First-principles data

crystal, system, theory, remark, result
"m-ZrO2 (001) slab in vacuum (P21/c, 8 cation layers)", "in-plane lattice relaxed, with areas as cut, bare", r2SCAN+rVV10, not checked against measurements, "average Bader charge per cation in cation layer 1 from each surface, both sides averaged 2.61 e; average Bader charge per cation in cation layer 2 from each surface, both sides averaged 2.67 e; average Bader charge per cation in cation layer 3 from each surface, both sides averaged 2.67 e; average Bader charge per cation in cation layer 4 from each surface, both sides averaged 2.67 e"
"substrate-free HfO2 film with a thickness of 12 cation layers, cut parallel to the (001) plane of the polar Pca21 crystal", "polar axis c, bare, faces named by its polarization as cut", r2SCAN+rVV10, "not checked against measurements; the film left that phase as it relaxed, and what it became depends on the search; the phase may yet survive in DFT; a lower form may have been missed", "avg. cation Bader charge, cation layer no. 1 from positive polar face 2.59 e; avg. cation Bader charge, cation layer no. 2 from positive polar face 2.64 e; avg. cation Bader charge, cation layer no. 3 from positive polar face 2.64 e; avg. cation Bader charge, cation layer no. 4 from positive polar face 2.65 e; avg. cation Bader charge, cation layer no. 5 from positive polar face 2.65 e; avg. cation Bader charge, cation layer no. 6 from positive polar face 2.65 e"
a free-standing (110) film of 8 cation layers cut from monoclinic (P21/c) Hf0.5Zr0.5O2, "Hf and Zr in alternate planes, 2×1 cell, bare", r2SCAN+rVV10, not checked against measurements, mean Bader charge of the cations in cation layer 1 from the higher-vacuum-level face 2.59 e; mean Bader charge of the cations in cation layer 2 from the higher-vacuum-level face 2.64 e; mean Bader charge of the cations in cation layer 3 from the higher-vacuum-level face 2.66 e; mean Bader charge of the cations in cation layer 4 from the higher-vacuum-level face 2.66 e; mean Bader charge of the cations in cation layer 5 from the higher-vacuum-level face 2.66 e; mean Bader charge of the cations in cation layer 6 from the higher-vacuum-level face 2.66 e